Computed values

We ran r2SCAN+D3(BJ) on Sb incorporated on the Po sublattice (6-fold site) in RaPo₃ (space group P4/mbm) (1 of 24 replaced) (remark: doubtful: it includes the strain energy of another functional's geometry) and found that its ΔE_sub is 1.03 eV. When Br substituting for S (site 3 of 6) in Hg2Zn2S3Te (space group Pm) (1 in 12) is calculated with LDA (remark: doubtful: it includes the strain energy of another functional's geometry), the ΔE_sub is 0.33 eV. We ran rev-vdW-DF2 on Cl incorporated on the Se sublattice (site 2 of 4) in NbW₃Se₈ (space group Pmm2) (1 of 16 replaced) and found that its ΔE_sub is 0.34 eV. We ran GGA-PBEsol on W substituting for Nb in La3NbO7 (space group C2221) (1 in 4) (remark: doubtful: two programs disagree under PBEsol) and found that its ΔE_sub is 2.71 eV. We ran PET-OMat-S (machine-learned potential) on W substituting for Nb in Ta2NbSi2 (space group P4/mbm) (1 in 6) and found that its ΔE_sub is 0.81 eV. When Mn incorporated on the Mo sublattice (next to 4 Mo and 4 Nb) in TaNb₂Mo₃ (space group Cmmm) (1 of 12 replaced) is calculated with SevenNet-l3i5 (machine-learned potential), the ΔE_sub is 0.71 eV. We ran OFR2 on Pb incorporated on the Rh sublattice in Ca₂Rh (space group Fm3̄m) (1 of 16 replaced) (remark: doubtful: it includes the strain energy of another functional's geometry) and found that its ΔE_sub is -1.44 eV. We ran mBEEF on La incorporated on the Nb sublattice in ferroelectric LiNbO₃ (1 of 8 replaced) (remark: doubtful: it includes the strain energy of another functional's geometry) and found that its ΔE_sub is 3.86 eV. We ran r²SCAN on Hg incorporated on the In sublattice in InAl₃As₂Sb₂ (space group Cm) (1 of 4 replaced) and found that its ΔE_sub is 1.30 eV. When Ge incorporated on the Mg sublattice in MgSiO₃ ilmenite (1 of 8 replaced) is calculated with r2SCAN+rVV10, the ΔE_sub is 6.23 eV. We ran PET-OMat-S (machine-learned potential) on Pb incorporated on the Mn sublattice in B2 NiMn (space group Pm3̄m) (1 of 16 replaced) and found that its ΔE_sub is 1.26 eV. When O incorporated on the N sublattice (next to 3 Hf and 3 Mo) in HfZrMoN₃ (space group P6₃mc) (1 of 24 replaced) is calculated with SOGGA (remark: doubtful: it includes the strain energy of another functional's geometry), the ΔE_sub is -1.04 eV. When Fe incorporated on the Rh sublattice in Hf₃Rh₂In₃ (space group P6̄2m) (1 of 6 replaced) is calculated with r²SCAN (remark: doubtful), the ΔE_sub is 1.86 eV. We ran MS-B86bl on Si incorporated on the Ge sublattice in Ba₄GeTeI₂ (space group P2/m) (1 of 4 replaced) (remark: doubtful: it includes the strain energy of another functional's geometry) and found that its ΔE_sub is 0.51 eV. When Co incorporated on the Ti sublattice in Ruddlesden–Popper Sr₃Ti₂O₇ (1 of 4 replaced) is calculated with GAM, the ΔE_sub is 7.51 eV. We ran r²SCAN on Si incorporated on the Ge sublattice in Ni₅CuGe₂ (space group Pbam) (1 of 8 replaced) and found that its ΔE_sub is -0.68 eV.